Calculated properties

1. Ba₁₁Ta₄V₄O₃₁ (R-3m): DFT-r2SCAN formation energy -3.20 eV per atom
2. RuP₄H₄ (C2/m): DFT-r2SCAN formation energy -0.21 eV per atom
3. CsAlF4 (I41/amd): DFT-PBE formation energy -3.31 eV per atom
4. Th₃NbSn₃Sb₂ (P6₃/mcm): DFT-r2SCAN formation energy -0.66 eV per atom
5. InCrF₆ (Imma): r²SCAN+U formation energy -2.91 eV per atom
6. Au₂Al (Pnma): DFT-r2SCAN formation energy -0.25 eV per atom; vs experimental value: Au2Al (phase not stated): formation enthalpy -25 kcal/mol (298 K)
7. AgBiSCl₂ (Cmcm): r²SCAN+D4 formation energy -0.80 eV per atom
8. PdPtF₆ (R-3): DFT-r2SCAN formation energy -1.52 eV per atom
9. CrReO₄ (Cmmm): r²SCAN+U formation energy -2.00 eV per atom
10. potassium oxide (I4₁/amd): DFT-r2SCAN formation energy -1.08 eV per atom; vs experimental value: K2O (cubic, Fm-3m): formation enthalpy -363 kJ/mol
11. dibarium ferrite (Ama2): r²SCAN+U formation energy -2.34 eV per atom
12. KCoVO₄ (R-3): r²SCAN+U+rVV10 formation energy -2.09 eV per atom
13. Eu2O2(SO4) (C2/c): DFT-r2SCAN formation energy -2.57 eV per atom
14. Ni2PtAl3 (P4/mmm): DFT-r2SCAN formation energy -0.77 eV per atom
15. Ba₃As₂S₈ (P-3m1): r²SCAN+rVV10 formation energy -1.32 eV per atom
16. Bi2Mn2Se5 (P-3m1): DFT-r2SCAN formation energy -0.64 eV per atom
17. LuRu3Ge2 (P6/mmm): DFT-r2SCAN formation energy -0.39 eV per atom
18. RbLu₂TaO₆ (P2₁/m): r²SCAN+rVV10 formation energy -3.28 eV per atom
19. MgTaFe4 (F-43m): DFT-r2SCAN formation energy 0.03 eV per atom
20. TlInBr2 (R-3m): r²SCAN+rVV10 formation energy -0.79 eV per atom
21. ZnSi4P4Br2 (R-3m): DFT-r2SCAN formation energy -0.38 eV per atom
22. silver sulfide (Cmcm): r²SCAN+D4 formation energy -0.12 eV per atom; vs experimental value: Ag2S (alpha, orthorhombic, P21/c): formation enthalpy -32.59 kJ/mol (298 K)
23. K₃MoAsF₅ (P-1): r²SCAN+U formation energy -2.49 eV per atom
24. Ba4TiSiO8 (F222): DFT-r2SCAN formation energy -2.77 eV per atom
25. CsIrO₄ (Pbcm): DFT-r2SCAN formation energy -0.88 eV per atom
26. CuMn₂Cr₂O₈ (C2/m): DFT-r2SCAN formation energy -1.88 eV per atom
27. HfTeSe (C2/m): r²SCAN+rVV10 formation energy -1.26 eV per atom
28. Re₅Si₃ (I4/mcm): DFT-r2SCAN formation energy -0.11 eV per atom; vs experimental value: formation enthalpy -157.3 kJ/mol (tetragonal, 298 K, uncertainty 62.8 kJ/mol)
29. Cs2SbBr6 (Fm-3m): r²SCAN+rVV10 formation energy -1.33 eV per atom; vs experimental value: Cs2SbBr6 (I41/amd): formation enthalpy -268.3 kcal/mol (298 K)
30. CaGe2F6 (Pnnm): DFT-PBE formation energy -2.73 eV per atom
31. Mn₂(CO₃)(SO₃) (Pmc2₁): r²SCAN+U formation energy -1.73 eV per atom
32. Pt4Se3S (P-42m): r²SCAN+rVV10 formation energy -0.36 eV per atom